Computed values

crystal & case & theory & remark & ⁸⁷Sr QCC (eQV_zz/h) [MHz] & quadrupolar asymmetry parameter η$_{Q}$ \\
\hline
baddeleyite-type HfO$_{2}$ & pair made of a silicon-for-hafnium substitution and a strontium-for-hafnium substitution, charge -1, spin 1/2, about C1 symmetry, nucleus: Sr with 7 O at 2.27 to 2.61 Å, part of the defect, 4.41 Å from the atom with the most spin & HSE06 & this charge is never the stable one; the sign means little, as η is near 1 & -96.9 & 0.97 \\